Q: What does transition-state theory on ωB97M-V//r²SCAN+rVV10 with a CCSD(T) cluster correction give for the etch step (*Si)2SiF2 + HF(g) + H2O(g) → (*Si)SiF3 + *SiH + H2O(g) (HF breaking the Si-Si back bond, with H2O as the proton's relay; once the site has reacted with 1 HF) on Si(100)-(2×1) slab fully H-capped at the dimers, one H per dimer atom (1.18 nm² supercell) (remark: r2SCAN+rVV10 missed its lab check on barriers)?
A: The log10 of the unimolecular rate constant in s⁻¹ at 25 °C, adsorbed state to transition state is -14.7, the log10 of the unimolecular rate constant in s⁻¹ at 250 °C, adsorbed state to transition state is -3.7 and the log10 of the unimolecular rate constant in s⁻¹ at 600 °C, adsorbed state to transition state is 2.1.

Task: estimate the transition-state theory on HSE06-D3(BJ)//r²SCAN+rVV10 with a CCSD(T) cluster correction result for the etch step (*O)3SiF + HF(g) + iPrOH(g) → (*O)2SiF2 + *OH + CH3(CH(CH3)(OH))(g) (HF breaking the Si-O back bond, with iPrOH as the proton's relay) on amorphous SiO$_2$ with a surface OH density of 4.1 nm⁻² (cleavage of the 1.61 Å bond of the Si initially coordinated by F at 1.58 Å and O at 1.60, 1.61 and 1.63 Å, cell area 1.45 nm²) (remark: r2SCAN+rVV10 missed its lab check on barriers; one patch of a glass that a learned potential made; one site of one small amorphous model; the reference surface relaxed to a lower form; the surface is metastable, as it has a lower form).
Answer: common logarithm of the rate coefficient in s⁻¹ for crossing the barrier from the adsorbed state at 25 °C -5.0, common logarithm of the rate coefficient in s⁻¹ for crossing the barrier from the adsorbed state at 250 °C 2.3 and common logarithm of the rate coefficient in s⁻¹ for crossing the barrier from the adsorbed state at 600 °C 6.2

Task: estimate the transition-state theory on rev-vdW-DF2//r²SCAN+rVV10 result for the reaction Si2H6(g) → SiH3* + SiH3* (dissociative adsorption; the two halves go to neighbouring atoms of two dimers in one row) at whichever two nearby dimer atoms give the lowest path (bare Ge and bare Ge) on clean Si(001)-2×1 terminated by a monolayer of Ge (2.36 nm² supercell) (remark: r2SCAN+rVV10 missed its lab check on barriers; a lower path may exist).
Answer: log10 of the rate coefficient in s⁻¹ for crossing the barrier out of the adsorbed state at 800 °C 7.3 and log10 of the rate coefficient in s⁻¹ for crossing the barrier out of the adsorbed state at 1000 °C 8.0

Task: estimate the transition-state theory on ωB97M-V//r²SCAN+rVV10 with a CCSD(T) cluster correction result for the reaction SiH2Cl* + H* → SiH2* + HCl(g) (elimination from an adsorbed fragment; the group's Cl leaves with the other site's H) at an atom of a step's edge and the lower terrace's nearest (C-SiH2Cl and Si-H) on H-covered 4H-SiC(0001) with bilayer steps, apart from the reacting sites (2.62 nm² supercell) (remark: not checked against measurements; the reference surface relaxed to a lower form).
Answer: log k (base 10, s⁻¹), 1100 °C 3.8, log k (base 10, s⁻¹), 1350 °C 5.4 and log k (base 10, s⁻¹), 1600 °C 6.5